We ran ωB97M-V/SMD//B3LYP-D4 with no outer waters on [MnF4(H2O)2]⁻ in aqueous solution (octahedral, quintet) and found that its Wiberg index W_Mn–F is 0.43 and its Wiberg bond index (WBI) of the Mn–water bond is 0.12.